ScMnO3 [P2_1/c] was studied in r2SCAN+U, where its net magnetic moment equals 0.8 μB/atom. ZrNiLi2O4 [I-4m2] was studied in r2SCAN+U, where its net magnetic moment equals 0.0 μB/atom. La7GeP5 [Cmcm] was studied in r2SCAN+rVV10, where its net magnetic moment equals 0.1 μB/atom. AlNi2Gd2 [Immm] was studied in DFT (r2SCAN), where its net magnetic moment equals 0.0 μB/atom. Co3Zr2Ge4 [Cmce] was studied in DFT (r2SCAN), where its net magnetic moment equals 0.0 μB/atom. Within DFT (r2SCAN), La2Co3Ga [Fmmm] is found to have a net magnetic moment of 0.0 μB/atom. trivanadium heptaoxide (V3O7) [P1] was studied in r2SCAN+U+rVV10, where its net magnetic moment equals 0.0 μB/atom. Within r2SCAN+rVV10, V4S9Br4 [P4/nmm] is found to have a net magnetic moment of 0.0 μB/atom.